Compound & Space group & System & Functional & Calculated band-gap energy [eV] \\
\hline
Sn3S2Se4 & R3 & at 2 GPa & GW (G₀W₀@PBE) & 0.78 \\
B2NP & P-4m2 & - & r2SCAN & 0.70 \\
Ti2Si & R-3m & - & rev-vdW-DF2 & 0.00 \\
SnHfSiO6 & P2 & uniaxial strain ε = -3% along [010] & PBEsol & 3.61 \\